Calculated properties

With RPBE//r²SCAN+rVV10, we obtain for the reaction O(surface) + F2(g) → 2 F(surface) + 1/2 O2(g) on initially bare (110) surface of rutile GeO2 after exchanging 2.8 oxygen atoms per square nanometer for 2 fluorine atoms apiece (cell area 1.07 nm²) (remark: not checked against measurements; sensitive to the slab's thickness) a mean reaction energy between zero coverage and this coverage of -3.97 eV.
Calculations on the reaction OH(surface) + HBr(g) → Br(surface) + H2O(g) on hydroxylated m-ZrO2(001) (7.5 bridging OH nm⁻²) after exchange of 5.6 OH nm⁻² for Br (cell area 1.07 nm²) with RPA@PBEsol//r²SCAN+rVV10 (remark: not checked against measurements) yield a mean reaction energy between zero coverage and this coverage of 0.01 eV.
Calculations on the reaction H(g) → H(surface) on monolayer MoS2 + 5.7 H/nm² adsorbed (cell area 1.40 nm²) with r²SCAN+rVV10 (remark: not checked against measurements; a rebuilt layer, which a real surface needn't reach; its electronic state is in doubt) yield a mean reaction energy between zero coverage and this coverage of -1.28 eV.
Calculations on the reaction OH(surface) + HF(g) → F(surface) + H2O(g) on rearranged form of hydroxylated tetragonal SrTiO3(001), SrO-ended, with OH that bridge two Sr and lattice OH, after replacing 5.0 OH per nm² by F (1.21 nm² cell) with rev-vdW-DF2//r²SCAN+rVV10 (remark: not checked against measurements) yield a mean reaction energy between zero coverage and this coverage of -0.64 eV and a mean differential reaction energy over the coverage step from 3.3 per nm² to this coverage of -0.44 eV.
With rev-vdW-DF2//r²SCAN+rVV10, we obtain for the reaction N(surface) + 3 HF(g) → 3 F(surface) + NH3(g) on GaN(10-10) whose top Ga and N atoms bear one F and one H respectively, with 3 F substituted for each of 4.1 N per nm² (cell area 0.99 nm²) (remark: not checked against measurements) a mean reaction energy between zero coverage and this coverage of -1.31 eV and a mean differential reaction energy over the coverage step from 3.0 per nm² to this coverage of -1.47 eV.
With rev-vdW-DF2//r²SCAN+rVV10, we obtain for the reaction NH3(g) → N(surface) + 3/2 H2(g) on initially bare Rh(100), after adsorbing 0.9 N per nm² (1.15 nm² cell) (remark: r2SCAN+rVV10 missed its lab check) a mean reaction energy between zero coverage and this coverage of 0.25 eV.
With rev-vdW-DF2//r²SCAN+rVV10, we obtain for the reaction HCl(g) → HCl(surface, split or whole) on 4H-SiC(11-20) dosed from the pristine state to 0.9 adsorbed HCl per nm² (cell area 1.07 nm²) (remark: r2SCAN+rVV10 missed its lab check on metals) a mean reaction energy between zero coverage and this coverage of -3.26 eV.
Calculations on the reaction S(g) → S(surface) on initially bare Au(100), after adsorbing 8.9 S per nm² (1.34 nm² cell) with RPBE//r²SCAN+rVV10 (remark: r2SCAN+rVV10 missed its lab check; a rebuilt layer, which a real surface needn't reach) yield a mean reaction energy between zero coverage and this coverage of -2.93 eV.
Calculations on the reaction Br(surface) + HF(g) → F(surface) + HBr(g) on silicon (100)-(2×1) with a single bromine on each dimer atom, after 1.7 Br per nm² are replaced by fluorine (cell area 1.18 nm²) with RPA@PBEsol//r²SCAN+rVV10 (remark: r2SCAN+rVV10 missed its lab check on metals) yield a mean reaction energy between zero coverage and this coverage of -0.09 eV.
Calculations on the reaction 1/2 F2(g) → F(surface) on F-covered Cu(100) at a coverage of 3.9 F atoms/nm², starting from the clean surface (cell area 1.01 nm²) with rev-vdW-DF2//r²SCAN+rVV10 (remark: r2SCAN+rVV10 missed its lab check) yield a mean reaction energy between zero coverage and this coverage of -2.96 eV and a mean differential reaction energy over the coverage step from 1.0 per nm² to this coverage of -2.95 eV.
With RPBE//r²SCAN+rVV10, we obtain for the reaction HF(g) → F(surface) + 1/2 H2(g) on HfN(100) + 29.4 F/nm² (adsorbed on the bare surface) (cell area 0.81 nm²) (remark: not checked against measurements; a rebuilt layer, which a real surface needn't reach; the slab may be too thin) a mean reaction energy between zero coverage and this coverage of -1.12 eV.
With RPBE//r²SCAN+rVV10, we obtain for the reaction 1/2 H2(g) → H(surface) on initially bare bixbyite In2O3(111), after adsorbing 6.8 H per nm² (1.78 nm² cell) (remark: not checked against measurements; a rebuilt layer, which a real surface needn't reach; electrons probably enter the slab's conduction band, so it's sensitive to the cell and method) a mean reaction energy between zero coverage and this coverage of -0.30 eV and a mean differential reaction energy over the coverage step from 4.5 per nm² to this coverage of -0.42 eV.